[rVV10] C2H6Cl2SO (space group P2_1, no. 4): lowest zone-center optical phonon frequency (negative if imaginary) = 30.39 cm⁻¹
[r²SCAN] K2UO4 (space group I4/mmm, no. 139): lowest zone-center optical phonon frequency (negative if imaginary) = 99.75 cm⁻¹, direction-averaged optical dielectric constant = 3.562, n_avg (long-wavelength limit, mean over directions) = 1.887, birefringence n_∥ − n_⊥ relative to the optic axis = -0.246
[SevenNet-0 (machine-learned potential)] Sn2BiTeSe3 (space group C2, no. 5): lowest zone-center optical phonon frequency (negative if imaginary) = 22.67 cm⁻¹
[SevenNet-l3i5+D3(BJ) (machine-learned potential)] C46H26Br6N8O12 (space group P-1, no. 2), external pressure of 1.5 GPa: lowest zone-center optical phonon frequency (negative if imaginary) = 12.41 cm⁻¹
[GGA-PBEsol] Zr3NbAl2C2 (space group P3m1): lowest zone-center optical phonon frequency (negative if imaginary) = 73.03 cm⁻¹
[PET-OMat-S (machine-learned potential)] FeCo3Pt (space group P2_1/m, no. 11): lowest zone-center optical phonon frequency (negative if imaginary) = 98.70 cm⁻¹
[MACE-MPA-0 (machine-learned potential)] Fe2Se3 (space group R-3, no. 148): lowest zone-center optical phonon frequency (negative if imaginary) = 76.02 cm⁻¹
[GGA-PBEsol] ScTiFe2C (space group P4/mmm, no. 123): lowest zone-center optical phonon frequency (negative if imaginary) = 114.7 cm⁻¹
[PET-MAD-S 1.6 (machine-learned potential)] Ti3Ru2Cu (space group P4/mmm, no. 123): lowest zone-center optical phonon frequency (negative if imaginary) = 95.58 cm⁻¹
[SevenNet-l3i5 (machine-learned potential)] V5CrFe4 (space group P4/mmm, no. 123): lowest zone-center optical phonon frequency (negative if imaginary) = 53.64 cm⁻¹
[HSEsol] AlTaNi2 (space group P4/mmm, no. 123): lowest zone-center optical phonon frequency (negative if imaginary) = 143.5 cm⁻¹
[SevenNet-0 (machine-learned potential)] Pb2KCuS2F2 (space group P-4m2): lowest zone-center optical phonon frequency (negative if imaginary) = -168.0 cm⁻¹